Computed values

At the HSE06 + Boltzmann transport with a constant mean free path level, LaIrGe (space group I41md, tetragonal) (geometry optimized at the r²SCAN level) (remark: not checked against measurements) shows a transverse orbital magnetoresistance Δρ/ρ (averaged over three axes, with field times mean free path at 100 T nm) of 1.5 %, a transverse orbital magnetoresistance Δρ/ρ (averaged over three axes, with field times mean free path at 1000 T nm) of 34 %, a longitudinal orbital magnetoresistance Δρ/ρ (averaged over three axes, with field times mean free path at 100 T nm) of 0.58 % and a longitudinal orbital magnetoresistance Δρ/ρ (averaged over three axes, with field times mean free path at 1000 T nm) of 7.8 %.
According to r²SCAN + Boltzmann transport with a constant mean free path, La3Pd5Si (space group Imma) (r2SCAN structure, axes a < c < b) (remark: not checked against measurements) has a transverse orbital magnetoresistance Δρ/ρ (averaged over three axes, with field times mean free path at 100 T nm) of 3.6 %, a transverse orbital magnetoresistance Δρ/ρ (averaged over three axes, with field times mean free path at 1000 T nm) of 82 %, a longitudinal orbital magnetoresistance Δρ/ρ (averaged over three axes, with field times mean free path at 100 T nm) of 1.7 % and a longitudinal orbital magnetoresistance Δρ/ρ (averaged over three axes, with field times mean free path at 1000 T nm) of 32 %.
At the HSE06 + Boltzmann transport with a constant mean free path level, Ti3O (space group P312) (r2SCAN structure) (remark: not checked against measurements) shows a transverse orbital magnetoresistance Δρ/ρ (averaged over three axes, with field times mean free path at 100 T nm) of 1.5 %, a transverse orbital magnetoresistance Δρ/ρ (averaged over three axes, with field times mean free path at 1000 T nm) of 33 %, a longitudinal orbital magnetoresistance Δρ/ρ (averaged over three axes, with field times mean free path at 100 T nm) of 0.67 % and a longitudinal orbital magnetoresistance Δρ/ρ (averaged over three axes, with field times mean free path at 1000 T nm) of 11 %.
According to r²SCAN+SOC + Boltzmann transport with a constant mean free path, LaAuAl (space group Pnma) (r2SCAN structure, axes b < c < a) (remark: not checked against measurements) has a transverse orbital magnetoresistance Δρ/ρ (averaged over three axes, with field times mean free path at 100 T nm) of 3.8 %, a transverse orbital magnetoresistance Δρ/ρ (averaged over three axes, with field times mean free path at 1000 T nm) of 89 %, a longitudinal orbital magnetoresistance Δρ/ρ (averaged over three axes, with field times mean free path at 100 T nm) of 1.2 % and a longitudinal orbital magnetoresistance Δρ/ρ (averaged over three axes, with field times mean free path at 1000 T nm) of 20 %.
According to r²SCAN + Boltzmann transport with a constant mean free path, Pt5ZnAs (space group P4/mmm, tetragonal) (geometry optimized at the r²SCAN level) (remark: not checked against measurements) has a transverse orbital magnetoresistance Δρ/ρ (averaged over three axes, with field times mean free path at 100 T nm) of 1.6 %, a transverse orbital magnetoresistance Δρ/ρ (averaged over three axes, with field times mean free path at 1000 T nm) of 36 %, a longitudinal orbital magnetoresistance Δρ/ρ (averaged over three axes, with field times mean free path at 100 T nm) of 0.57 % and a longitudinal orbital magnetoresistance Δρ/ρ (averaged over three axes, with field times mean free path at 1000 T nm) of 13 %.
At the LAK + Boltzmann transport with a constant mean free path level, Pd2Be (space group I4/mmm, tetragonal) (geometry optimized at the r²SCAN level) (remark: not checked against measurements) shows a transverse orbital magnetoresistance Δρ/ρ (averaged over three axes, with field times mean free path at 100 T nm) of 0.29 %, a transverse orbital magnetoresistance Δρ/ρ (averaged over three axes, with field times mean free path at 1000 T nm) of 13 %, a longitudinal orbital magnetoresistance Δρ/ρ (averaged over three axes, with field times mean free path at 100 T nm) of 0.12 % and a longitudinal orbital magnetoresistance Δρ/ρ (averaged over three axes, with field times mean free path at 1000 T nm) of 3.8 %.
According to r²SCAN+SOC + Boltzmann transport with a constant mean free path, HfNi3 (space group P63/mmc, hexagonal) (geometry optimized at the r²SCAN level) (remark: not checked against measurements) has a transverse orbital magnetoresistance Δρ/ρ (averaged over three axes, with field times mean free path at 100 T nm) of 1.6 %, a transverse orbital magnetoresistance Δρ/ρ (averaged over three axes, with field times mean free path at 1000 T nm) of 59 %, a longitudinal orbital magnetoresistance Δρ/ρ (averaged over three axes, with field times mean free path at 100 T nm) of 0.33 % and a longitudinal orbital magnetoresistance Δρ/ρ (averaged over three axes, with field times mean free path at 1000 T nm) of 6.5 %.
According to PBEsol + Boltzmann transport with a constant mean free path, AgCdSb (space group F-43m, cubic) (geometry optimized at the r²SCAN level) (remark: not checked against measurements; without dispersion, so weakly bound layers or chains may lie too far apart) has a transverse orbital magnetoresistance Δρ/ρ (averaged over three axes, with field times mean free path at 100 T nm) of 1.8 %, a transverse orbital magnetoresistance Δρ/ρ (averaged over three axes, with field times mean free path at 1000 T nm) of 43 %, a longitudinal orbital magnetoresistance Δρ/ρ (averaged over three axes, with field times mean free path at 100 T nm) of 1.7 % and a longitudinal orbital magnetoresistance Δρ/ρ (averaged over three axes, with field times mean free path at 1000 T nm) of 20 %.